Relaxed structures from a DFT study of S on C's site next to a vacancy of Si in SiC (P63mc); 4H polytype

They can include metastable forms, forms that only their symmetry keeps from distorting, and reference structures, such as a clean host or a free molecule. Many lattices were held, and may come from another functional. Learned potentials proposed many of the starting structures, and made any amorphous part.

A supercell with the defect (47 C, 1 S and 47 Si atoms, charge -1, net moment 1 μB), relaxed in r2SCAN:
95
Lattice="9.2337 5.3311 0 -9.2337 5.3311 0 0 5.3311 10.0772" pbc="T T T"
Si -4.618 2.675 0.006
Si -3.075 5.344 0.005
Si 3.073 5.333 0.004
Si -1.54 8.001 0.014
Si 1.551 8.018 0.004
Si -1.514 2.815 0.063
Si 6.03 5.248 0.066
C -1.54 2.676 1.912
C 1.535 2.66 1.886
C -6.162 5.329 1.886
C -3.08 5.331 1.895
C 0.001 5.335 1.889
C 3.076 5.333 1.893
C 6.139 5.322 1.916
C -4.624 7.992 1.892
C -1.546 7.998 1.898
C 1.541 8.002 1.89
C 4.614 7.997 1.892
C -0.018 10.657 2.043
Si 0.009 1.727 2.515
Si -4.633 4.448 2.515
Si 1.539 4.429 2.508
Si 4.603 4.431 2.538
Si -1.538 4.455 2.531
Si -6.168 7.096 2.515
Si -3.08 7.111 2.52
Si 0.004 7.119 2.513
Si 3.069 7.113 2.522
Si 6.15 7.109 2.526
Si -1.501 9.789 2.525
Si 1.496 9.802 2.502
C -1.537 4.447 4.414
C 1.549 4.44 4.398
C -6.154 7.101 4.414
C -3.081 7.102 4.416
C 0.003 7.112 4.407
C 3.08 7.103 4.415
C 6.157 7.102 4.416
C -4.618 9.765 4.421
C -1.56 9.762 4.436
C 1.561 9.764 4.423
C 4.617 9.765 4.413
C 0.002 12.464 4.429
Si -3.084 5.324 5.02
Si 0.019 5.329 5.013
Si 3.079 5.326 5.037
Si -7.693 7.998 5.034
Si -4.621 7.991 5.041
Si -1.541 8.004 5.025
Si 1.544 8.007 5.038
Si 4.615 7.99 5.04
Si 7.7 7.997 5.037
Si -3.078 10.653 5.048
Si 0.004 10.665 5.003
Si 3.075 10.654 5.041
C 0.027 5.321 6.887
C -4.61 7.993 6.933
C -1.534 7.998 6.921
C 1.534 8 6.914
C 4.611 7.991 6.93
C -6.148 10.65 6.908
C -3.078 10.662 6.935
C 0.003 10.668 6.917
C 3.087 10.662 6.932
C 6.152 10.653 6.917
C -1.549 13.328 6.919
C 1.555 13.328 6.913
Si -1.516 6.206 7.391
Si 0.013 8.894 7.548
Si 0.009 14.209 7.541
Si 1.567 6.228 7.59
Si -6.156 8.89 7.558
Si -3.075 8.886 7.555
Si 3.068 8.88 7.567
Si 6.151 8.872 7.555
Si -4.626 11.542 7.57
Si -1.534 11.554 7.557
Si 1.543 11.557 7.554
Si 4.616 11.552 7.559
C 1.682 6.298 9.373
C -6.143 8.888 9.45
C 0.017 8.913 9.449
C 0.001 14.017 9.371
C -3.071 8.887 9.455
C 3.081 8.908 9.461
C 6.134 8.866 9.455
C -4.597 11.532 9.461
C -1.537 11.547 9.455
C 1.559 11.556 9.452
C 4.618 11.56 9.457
S -1.288 6.065 9.555
Si 1.55 7.951 10.063
Si -6.197 10.682 10.061
Si 0.018 10.688 10.073
Si -4.641 13.302 10.075

A supercell with the defect (47 C, 1 S and 47 Si atoms, charge -1, net moment 1 μB), relaxed in HSE06:
95
Lattice="9.2337 5.3311 0 -9.2337 5.3311 0 0 5.3311 10.0772" pbc="T T T"
Si -4.617 2.676 0.006
Si -3.073 5.343 0.004
Si 3.074 5.335 0.004
Si -1.546 7.998 0.016
Si 1.556 8.015 0.006
Si -1.511 2.814 0.063
Si 6.029 5.249 0.066
C -1.539 2.676 1.912
C 1.536 2.661 1.885
C -6.162 5.33 1.887
C -3.079 5.331 1.896
C 0.001 5.335 1.889
C 3.077 5.334 1.893
C 6.139 5.323 1.917
C -4.624 7.992 1.893
C -1.547 7.998 1.899
C 1.541 8.003 1.891
C 4.615 7.998 1.893
C -0.018 10.656 2.045
Si 0.01 1.727 2.515
Si -4.633 4.449 2.515
Si 1.54 4.429 2.507
Si 4.603 4.432 2.538
Si -1.538 4.455 2.531
Si -6.168 7.096 2.514
Si -3.081 7.11 2.52
Si 0.004 7.119 2.513
Si 3.07 7.114 2.523
Si 6.15 7.109 2.525
Si -1.501 9.79 2.527
Si 1.496 9.803 2.504
C -1.537 4.447 4.415
C 1.549 4.44 4.397
C -6.153 7.101 4.414
C -3.081 7.102 4.417
C 0.003 7.112 4.408
C 3.081 7.103 4.415
C 6.157 7.102 4.416
C -4.619 9.765 4.421
C -1.562 9.762 4.437
C 1.562 9.764 4.423
C 4.617 9.765 4.413
C 0.002 12.466 4.429
Si -3.085 5.324 5.02
Si 0.019 5.329 5.012
Si 3.079 5.327 5.037
Si -7.692 7.998 5.032
Si -4.621 7.991 5.041
Si -1.541 8.004 5.025
Si 1.544 8.007 5.038
Si 4.615 7.99 5.041
Si 7.699 7.997 5.036
Si -3.079 10.653 5.049
Si 0.004 10.665 4.999
Si 3.076 10.654 5.041
C 0.027 5.322 6.887
C -4.61 7.993 6.934
C -1.534 7.998 6.922
C 1.534 8.001 6.913
C 4.611 7.991 6.931
C -6.149 10.651 6.907
C -3.079 10.663 6.936
C 0.003 10.668 6.916
C 3.087 10.662 6.933
C 6.151 10.653 6.918
C -1.55 13.328 6.918
C 1.555 13.328 6.913
Si -1.516 6.206 7.392
Si 0.013 8.895 7.548
Si 0.008 14.21 7.533
Si 1.568 6.23 7.593
Si -6.156 8.891 7.558
Si -3.075 8.887 7.555
Si 3.068 8.88 7.568
Si 6.15 8.873 7.556
Si -4.628 11.542 7.571
Si -1.534 11.554 7.556
Si 1.542 11.557 7.553
Si 4.616 11.553 7.559
C 1.681 6.3 9.373
C 0.019 8.914 9.448
C 0 14.011 9.369
C -6.143 8.89 9.45
C -3.069 8.885 9.455
C 3.083 8.912 9.461
C 6.134 8.866 9.455
C -4.595 11.532 9.462
C -1.536 11.547 9.455
C 1.559 11.558 9.452
C 4.618 11.563 9.457
S -1.284 6.061 9.555
Si 1.554 7.951 10.06
Si -6.198 10.686 10.059
Si 0.019 10.688 10.073
Si -4.642 13.302 10.075

A supercell with the defect (47 C, 1 S and 47 Si atoms, charge -1, net moment 1 μB), relaxed in PBEsol:
95
Lattice="9.2337 5.3311 0 -9.2337 5.3311 0 0 5.3311 10.0772" pbc="T T T"
Si -3.076 5.338 0.004
Si 3.074 5.328 0.004
Si -1.522 8.011 0.004
Si 4.612 8 0.006
Si -1.522 2.805 0.059
Si 6.045 5.248 0.065
C -1.544 2.676 1.914
C 1.53 2.661 1.889
C -6.165 5.326 1.887
C -3.084 5.329 1.895
C -0.001 5.335 1.888
C 3.076 5.33 1.893
C 6.139 5.322 1.919
C -4.626 7.99 1.892
C -1.548 7.998 1.895
C 1.538 8.001 1.887
C 4.612 7.995 1.893
C -0.021 10.663 2.028
Si 0.002 1.732 2.52
Si -4.633 4.445 2.517
Si 1.537 4.432 2.509
Si 4.602 4.43 2.537
Si -1.541 4.455 2.531
Si -6.169 7.095 2.515
Si -3.079 7.11 2.518
Si 0.001 7.121 2.511
Si 3.065 7.113 2.519
Si 6.149 7.107 2.527
Si -1.505 9.787 2.524
Si 1.492 9.798 2.498
C -1.539 4.447 4.414
C 1.548 4.44 4.396
C -6.155 7.1 4.412
C -3.082 7.102 4.415
C 0.001 7.112 4.406
C 3.079 7.102 4.413
C 6.156 7.102 4.417
C -4.619 9.764 4.421
C -1.56 9.762 4.434
C 1.559 9.764 4.419
C 4.617 9.765 4.414
C 0.001 12.466 4.429
Si -3.083 5.325 5.024
Si 0.015 5.329 5.011
Si 3.078 5.326 5.033
Si -7.694 7.999 5.036
Si -4.621 7.99 5.04
Si -1.542 8.002 5.027
Si 1.542 8.006 5.034
Si 4.615 7.99 5.04
Si 7.698 7.999 5.04
Si -3.079 10.653 5.049
Si 0.003 10.666 5
Si 3.074 10.653 5.041
C 0.025 5.317 6.884
C -4.611 7.991 6.932
C -1.536 7.998 6.924
C 1.532 7.997 6.914
C 4.61 7.99 6.93
C -6.149 10.649 6.907
C -3.078 10.663 6.936
C 0.002 10.668 6.914
C 3.084 10.659 6.933
C 6.152 10.652 6.922
C -1.55 13.33 6.919
C 1.556 13.328 6.912
Si -1.515 6.206 7.407
Si 0.009 8.897 7.547
Si 1.557 6.219 7.567
Si -6.157 8.886 7.556
Si -3.077 8.886 7.554
Si 3.067 8.878 7.564
Si 6.151 8.872 7.557
Si -4.626 11.542 7.567
Si 4.616 11.55 7.558
Si -1.534 11.558 7.559
Si 1.541 11.559 7.557
Si 0.01 14.204 7.56
C 1.679 6.294 9.372
C -6.146 8.882 9.449
C 0.012 8.914 9.448
C 0.005 14.054 9.378
C -3.078 8.882 9.453
C 3.076 8.894 9.458
C 6.135 8.862 9.454
C -4.604 11.529 9.459
C -1.543 11.548 9.456
C 1.565 11.552 9.453
C 4.623 11.555 9.456
S -1.231 6.042 9.584
Si 1.536 7.965 10.074
Si -6.186 10.664 10.069
Si 0.015 10.693 10.071
Si -4.638 13.3 10.076
Si 1.532 13.352 10.071

A supercell with the defect (47 C, 1 S and 47 Si atoms, charge -1, net moment 1 μB), relaxed in RPBE:
95
Lattice="9.2337 5.3311 0 -9.2337 5.3311 0 0 5.3311 10.0772" pbc="T T T"
Si -3.076 5.339 0.004
Si 3.073 5.328 0.004
Si -1.521 8.012 0.005
Si 4.613 8.001 0.006
Si -1.522 2.807 0.06
Si 6.041 5.248 0.065
C -1.543 2.676 1.915
C 1.531 2.66 1.888
C -6.165 5.326 1.887
C -3.083 5.329 1.895
C -0.001 5.335 1.888
C 3.076 5.33 1.893
C 6.14 5.322 1.919
C -4.625 7.99 1.892
C -1.547 7.999 1.895
C 1.538 8.001 1.887
C 4.613 7.995 1.893
C -0.02 10.662 2.022
Si 0.003 1.73 2.52
Si -4.633 4.446 2.517
Si 1.537 4.431 2.509
Si 4.603 4.43 2.537
Si -1.54 4.455 2.531
Si -6.169 7.095 2.516
Si -3.079 7.111 2.518
Si 0.001 7.121 2.511
Si 3.066 7.113 2.519
Si 6.149 7.107 2.527
Si -1.502 9.788 2.524
Si 1.492 9.799 2.499
C -1.538 4.447 4.415
C 1.548 4.439 4.397
C -6.155 7.1 4.413
C -3.081 7.102 4.415
C 0.002 7.112 4.406
C 3.08 7.102 4.413
C 6.157 7.102 4.417
C -4.618 9.764 4.421
C -1.56 9.762 4.434
C 1.559 9.764 4.419
C 4.617 9.765 4.414
C 0.001 12.466 4.429
Si -3.083 5.325 5.023
Si 0.016 5.329 5.011
Si 3.078 5.326 5.033
Si -7.693 7.999 5.036
Si -4.621 7.99 5.04
Si -1.542 8.002 5.026
Si 1.542 8.005 5.034
Si 4.615 7.99 5.04
Si 7.698 7.999 5.04
Si -3.078 10.653 5.049
Si 0.003 10.665 4.999
Si 3.074 10.653 5.041
C 0.025 5.317 6.886
C -4.61 7.991 6.932
C -1.535 7.998 6.924
C 1.533 7.996 6.914
C 4.61 7.99 6.93
C -6.149 10.649 6.907
C -3.078 10.663 6.936
C 0.003 10.668 6.915
C 3.084 10.659 6.933
C 6.151 10.652 6.922
C -1.549 13.33 6.92
C 1.556 13.328 6.912
Si -1.515 6.206 7.404
Si 0.01 8.896 7.548
Si 1.558 6.219 7.571
Si -6.156 8.886 7.557
Si -3.076 8.886 7.554
Si 3.067 8.877 7.564
Si 6.152 8.872 7.557
Si -4.626 11.542 7.567
Si 4.616 11.55 7.558
Si -1.533 11.558 7.559
Si 1.541 11.558 7.557
Si 0.011 14.204 7.56
C 1.673 6.288 9.376
C -6.145 8.883 9.449
C 0.013 8.913 9.448
C 0.006 14.058 9.38
C -3.078 8.883 9.453
C 3.076 8.894 9.459
C 6.136 8.862 9.454
C -4.604 11.529 9.459
C -1.542 11.549 9.456
C 1.564 11.553 9.453
C 4.622 11.555 9.455
S -1.245 6.049 9.578
Si 1.537 7.961 10.073
Si -6.188 10.665 10.068
Si 0.015 10.692 10.072
Si -4.638 13.3 10.076
Si 1.533 13.352 10.072
